Crystal & Space group & Theory & Heat of formation [eV/atom] \\
\hline
YPtTiTe5 & P21/m & r2SCAN+rVV10 & -0.90 \\
NiTeO$_{3}$ & Pnma, No. 62 & r2SCAN & -1.09 \\